First-principles data

* orthorhombic Fr₂LuAgI₃Br₃ (space group Fmm2, #42): OFR2 (remark: doubtful: the cell and its end members may not have kept one structure) energy of mixing from Fr2LuAgBr6 and Fr2LuAgI6 in the Fm-3m structure 7.394 meV/atom
* hexagonal YHf₂Al₆ (space group P6/mmm, #191): MACE-MPA-0 (machine-learned potential) elastic constant C44 97.38 GPa, Poisson's ratio (Hill average) 0.198, longitudinal speed of sound in a polycrystal 5.706 km/s, transverse speed of sound in a polycrystal 3.503 km/s, elastic Debye temperature 437.2 K
* cubic Al₃BN₄ (space group P-43m, #215): r2SCAN (remark: without LO-TO splitting) highest zone-center phonon 786 cm-1
* tetragonal Al₂S₂Te (space group I4₁md, #109), constrained to the Ga₂S₂Te lattice: HSE06 calculated band gap 3.57 eV